Simulation summary

β-Si₃N₄(0001) with surface densities of 6.0 nm⁻² for NH₂ and 6.0 nm⁻² for NH, gain peak (mostly the scissor of NH2 bonded to two Si) in the infrared difference spectrum (after less before, reacting groups only, field normal to the surface, 20 cm-1 line width) of the step N-H* + MoCl5 → N-MoCl4* + HCl, 1.5 nm² per periodic cell | r²SCAN+rVV10 (remark: not checked against measurements; the product may have lower forms) | ΔI_IR gained per cell (equal-height single line) 28 km/mol
gas-phase dissociative electron attachment e⁻ + Ni(CO)2(NCMe) → Ni(CO)(NCMe)⁻ + CO, NCMe: acetonitrile | PBE0-D3(BJ)//ωB97X-D3(BJ) (remark: not checked against measurements; the double hybrid and the other functionals disagree) | 0 K thermochemical threshold energy 0.92 eV
Cu3Au-type TaIr₃, relaxed using the r2SCAN functional | GGA-PBEsol | ρ₀λ product (constant mean free path approximation) 13.1 ×10⁻¹⁶ Ω m²
Ce-doped polar orthorhombic Hf₀.₅Zr₀.₅O₂ (Pca2₁) with Ce on 18.8% of cation sites, stress-free, one Hf₁₃Zr₁₃Ce₆O₆₄ SQS, monodomain, 1 = long axis, 3 = polarization direction with fluorite as the nonpolar reference | GGA-PBEsol (remark: not checked against measurements) | e33 -1.27 C m⁻² | e31 -0.91 C m⁻² | e32 -1.29 C m⁻² | e15 -0.08 C m⁻² | e24 0.74 C m⁻²
wurtzite AlN with hafnium substituted on 6.25% of cation sites and a compensating cation-vacancy concentration of 2.08% of cation sites, (0001) film, -1% epitaxial strain, one Al₄₄Hf₃N₄₈ SQS supercell, single-domain state | r2SCAN meta-GGA (remark: not checked against measurements) | C11 385 GPa | C12 150 GPa | C13 110 GPa | C33 357 GPa | C44 107 GPa
Mg-doped polar orthorhombic Hf₀.₅Zr₀.₅O₂ (Pca2₁) with Mg on 3.12% of cation sites and charge-compensating vacancies on 1.56% of O sites, (111) epitaxial film, -3% biaxial strain, alloy modeled by one Zr₁₆Hf₁₅MgO₆₃ SQS | GGA-PBEsol (remark: not checked against measurements) | a-axis lattice constant 5.166 angstrom | b-axis lattice constant 4.994 angstrom | unit-cell dimension along the c axis 5.023 angstrom
[La(NO₃)(H₂O)₇]2+ (solvent: water), square antiprismatic, singlet, ligand bound by 1 O; ligand, in any protonation state: nitrate | ωB97M-V/SMD//B3LYP-D4 with no outer waters | ε_HOMO -10.492 eV | E(LUMO) (may correspond to a diffuse state) 0.278 eV | gas-to-solution transfer energy (continuum solvent model) -1065.3 kJ mol⁻¹ | magnitude of the dipole moment with the center of mass as origin 24.21 D
freestanding (1̄01)-oriented monoclinic HfO₂ (P21/c) thin film with a thickness of 4 cation layers, before adsorption | r²SCAN+rVV10 (remark: not checked against measurements; the film left that phase as it relaxed, and what it became depends on the search) | slab energy in excess of the bulk crystal divided by the total area of both surfaces 1.744 J/m² | E_rel (reference: bulk monoclinic P21/c) 944.1 meV per cation | magnitude of the vacuum-level step across the film 0.00 eV
bare (110) facet of NiAl, etch step HF(g) → F (on 1 Al) + H (on 1 Al and 2 Ni) (HF breaking its H-F bond), 0.92 nm² slab cell | r²SCAN+rVV10 (remark: not checked against measurements) | intrinsic barrier from the adsorbed state 0.10 eV | E_TS relative to the separated reactants -0.18 eV | E_a,rev 1.33 eV | overall energy barrier (largest energy rise from any state to any later state) 0.10 eV
F-43m 3C-SiC with Ga impurities filling 6.25% of the C sites (N_Ga = 3.0×10²¹ cm⁻³), neutral dopants on a regular lattice, r2SCAN cell of the dopant-free crystal, SOC off | HSE06 on r²SCAN geometries (remark: not checked against measurements; its carriers are neither clearly free nor bound) | shift of the lowest split CBM level upon doping -0.293 eV | spectral weight (split conduction band edge, lowest level) 30 % | dopant-induced shift of the second-lowest CBM sublevel 0.227 eV | spectral weight of the second-lowest level of the split conduction band edge 65 %
amorphous In-Ga-Zn oxide (In:Ga:Zn = 4:1:1), O atom (bonded to 3 In at 2.04 to 2.17 Å), defect-free, quenched sample 3 | LAK on r²SCAN geometries (remark: such values missed their lab check; a learned potential made the glass; the sign means little, as η is near 1) | nuclear quadrupole coupling constant C_Q of ¹⁷O -3.88 MHz
gaseous Fe(acac), name: (acetylacetonato)iron | ωB97M-V//ωB97X-D3(BJ) (remark: a ground state's spin is unsure) | energy change on structural relaxation of the cation after vertical ionization -0.36 eV
interstitial hydrogen in amorphous indium gallium zinc oxide (In:Ga:Zn = 5:1:3) | HSE06 (relaxed in HSE06) (remark: a learned potential made the glass; not checked against measurements; the RPA puts such levels lower in energy; some of its traps are shallow in r2SCAN, and may ionise in a larger cell) | inter-sample standard deviation of the +1/-1 thermodynamic charge transition level, between the lowest-energy sites of each charge state 0.07 eV
gaseous Te(SMe)2⁺, doublet, cation of: bis(methanethiolato)tellurium | ωB97X-D3(BJ) | tellurium–sulfur distance (centre to ligand) 2.315 angstrom | S–Te–S interatomic angle 100 degrees
TaC in Fm3̄m, No. 225, zinc diffusion by exchange with a vacancy, substitutional on the C site, paired with V_C | PBEsol on r²SCAN geometries (remark: not checked against measurements) | vacancy–solute binding energy, positive for attraction 0.04 eV
zinc blende Si₀.₅Ge₀.₅ in F4̄3m, No. 216, vacancy–fluorine complex (v_Si–Fᵢ), ordered alloy, total magnetic moment 1 μB for q = 0 and 2 μB for q = -1 | HSE06 hybrid DFT (remark: the same atoms are lower as another defect; the spin is unsure; such values missed their lab check) | E(q = 0, R_eq of q = -1) − E(q = 0, R_eq of q = 0) 0.14 eV | S_HR in charge state 0, from the geometry of charge state -1 12 | effective phonon frequency ħΩ for charge state 0 in the 0/-1 configuration coordinate diagram 11 meV | E(q = -1, R_eq of q = 0) − E(q = -1, R_eq of q = -1) 0.15 eV | S_HR in charge state -1, from the geometry of charge state 0 12 | effective phonon frequency ħΩ for charge state -1 in the 0/-1 configuration coordinate diagram 12 meV
Si₃Ge (P-4m2) with a substitutional Al concentration of 2.5×10²⁰/cm³ (0.694% of Si lattice sites), ordered alloy, periodic array of neutral dopants, site beside 2 Si and 2 Ge, at the undoped r2SCAN lattice, site symmetry mm2, no spin-orbit coupling | LAK on r²SCAN geometries (remark: not checked against measurements; another form is close in energy, and other methods may prefer it) | band velocity at the Fermi surface normalized to the undoped band's (corrected for the dopant array's band folding) 0.97 | unfolded spectral weight at the Fermi level 92 % | Al band character at E_F 1.6 % | projected weight of the undoped band on the atom to be replaced, at the Fermi surface 0.5 %
rhombohedral BaTiO₃ in R3m, No. 160, barium-site chromium (Cr_Ba), each chemical potential set to the energy per atom of the pure element | HSE06 hybrid DFT (remark: a hybrid suits this metal reservoir poorly; not checked against measurements) | E_form (E_F at midgap) 3.40 eV | most stable charge state with the Fermi level at midgap 1 e | E_form at the VBM (q = +4) -1.86 eV | E_form at the VBM (q = +3) -1.66 eV | E_form at the VBM (q = +1) 1.25 eV | E_form at the VBM (q = 0) 3.97 eV
Al2O3 on 4H-SiC(0001), Al atom (bonded to 4 O at 1.77 to 1.89 Å; 3.1 Å into the amorphous Al2O3 from the interface at the Si face (0001) of 4H-SiC) in a stack | HSE06 ΔSCF (remark: atoms' shifts narrowly missed their lab check; one small model of the interface; the frozen core made Al's shifts 12% off in test molecules) | ΔE_B(Al 2p) referenced to the average line position inside the a-Al₂O₃ layer -0.43 eV
gas-phase ligand exchange RuCp2 + AlH3 → RuHCp + AlH2Cp | PW6B95-D3(BJ)//ωB97X-D3(BJ) (remark: not checked against measurements) | enthalpy change of the reaction at 298 K 272.8 kJ mol⁻¹
interstitial N in a stack of amorphous HfO2 between TiN(001) electrodes, 2.2 Å from the electrode's outer plane at interface 1, 8.6×10¹³ per cm² | LAK (remark: one site in one model; the defect moves or rebonds away from this site) | number of electrons donated to the metal gate by the defect, Bader partitioning -1.36 | Bader charge of the N atom -1.80 e
TiSi2 in Fddd, (011) surface, C54 structure, axes b < a < c, 16.7 Å slab, relaxed in the 1×1 cell, cut between atomic planes 2.08 Å apart, with Ti and Si outermost on both sides, for the Ti atom 0.01 Å below the outermost atom | r2SCAN meta-GGA (remark: r2SCAN probably overstates the clean faces' magnetism) | outward relaxation relative to the bulk-terminated position -0.07 angstrom | lateral displacement relative to the bulk-terminated position 0.04 angstrom | net Bader charge 1.18 e | nearest Ti–Si separation 2.506 angstrom
breaking of the P–O linkage by the OH⁻ ion in water for phosphosilicate glass modeled as the PO(OH)₂-OPO(OH)₂ cluster, 3 additional explicit water molecules, 1 M etchant, dissociative pathway | LC-ωPBE-D3(BJ)/SMD//B3LYP-D4 (remark: this method missed its lab check; the change with temperature is unreliable) | log10(k_Eyring/s⁻¹) per bond at 80 °C with 1 mol/L etchant -5.5
gas-phase reaction MgCl(NH2) → MgCl + NH2 | a collision-limit estimate on r²SCAN-D4//PBE0-D3(BJ) (remark: not checked against measurements) | common logarithm of an upper bound on the high-pressure-limit rate constant in s⁻¹ at 200 °C -18.5 | common logarithm of an upper bound on the high-pressure-limit rate constant in s⁻¹ at 300 °C -12.3 | common logarithm of an upper bound on the high-pressure-limit rate constant in s⁻¹ at 400 °C -8.0
tungstenite (WS₂) in P6₃/mmc, No. 194, sulfur-site tin (Sn_S), each chemical potential set to the energy per atom of the pure element | rev-vdW-DF2 with HSE06 band edges (remark: not converged with the cell's size; not checked against measurements) | E_form (E_F at midgap) 3.37 eV | most stable charge state with the Fermi level at midgap -1 e
a single Ru adatom on Mo(110) with Sb in a quarter of its top layer | GGA-PBEsol (remark: the same calculation in r2SCAN+rVV10 missed its lab check on metal adatoms; the adatom is partly embedded, or the surface buckles under it; the added element's arrangement is assumed) | adsorption energy referenced to the isolated gas-phase atom (negative if bound) -6.175 eV
Ir in Fm3̄m, No. 225, (311) facet, bulk cleaved between atomic layers separated by 1.16 Å, 16.2 Å slab, 1×1 in-plane cell, outermost Ir after relaxation | r2SCAN meta-GGA | outward relaxation relative to the bulk-terminated position -0.19 angstrom | lateral displacement relative to the bulk-terminated position 0.05 angstrom | net Bader charge -0.07 e | minimum Ir-Ir distance 2.594 angstrom
H-covered Si(110) surface, apart from the reacting sites, reaction SiH2Cl2(g) → SiHCl2* + H* (dissociative adsorption) at two bonded surface atoms (bare Si and bare Si), in-plane supercell area 1.25 nm² | transition-state theory on HSE06-D3(BJ)//r²SCAN+rVV10 with a ωB97M-V cluster correction (remark: r2SCAN+rVV10 missed its lab check on barriers) | log10 of the surface reaction rate constant in s⁻¹, starting from the adsorbed state, at 800 °C 9.8 | log10 of the surface reaction rate constant in s⁻¹, starting from the adsorbed state, at 1000 °C 10.1
aqueous conversion of [Ba(C2H6O7P2)(H2O)6] (distorted capped square antiprismatic, singlet, ligand bound by 1 alcohol OH and 2 phosphoryl O, protonated at coordinated alcohol O and phosphoryl O ×2) to [Ba(C2H6O7P2)(H2O)5] (dodecahedral, singlet, ligand bound by 1 alcohol OH and 2 phosphoryl O, protonated at coordinated alcohol O and phosphoryl O ×2), balanced by liquid water; ligand, in any protonation state: 1-hydroxyethane-1,1-diphosphonate | LC-ωPBE-D3(BJ)/SMD//B3LYP-D4 with no outer waters (remark: not checked against measurements) | standard Gibbs energy difference (products − reactants) at 25 °C -3.1 kJ mol⁻¹
the aqueous oxidation of the Si-Si bond of SiH2F-SiH3 (a cluster model of silicon) by HO2⁻, 3 further explicit waters, etchant at 1 mol/L, multistep oxidation | DLPNO-CCSD(T)/CBS//B3LYP-D4 plus ωB97M-V/SMD solvation (remark: this method missed its lab check) | Gibbs free energy barrier at 25 °C (largest rise from the reactants or any preceding minimum) 32.0 kJ mol⁻¹ | log10(k_Eyring/s⁻¹) per bond at 25 °C with 1 mol/L etchant 7.2
ScF3(100) at its fivefold site, ligand transfer F* + BCl3 → Cl* + BFCl2, which hands Cl to a top Sc atom (originally bonded to 5 F), 1.62 nm² cell | RPBE//r²SCAN+rVV10 (remark: r2SCAN+rVV10 missed its lab check on barriers; a higher saddle may lie on the way; a lower path may exist) | intrinsic barrier from the adsorbed state 0.27 eV | overall barrier height with desorption, max(E_j − E_i) for state j after state i 0.27 eV
TiB in Pnma, r2SCAN structure, axes b < c < a | GGA-PBEsol | average Fermi velocity 3.96 ×10⁵ m/s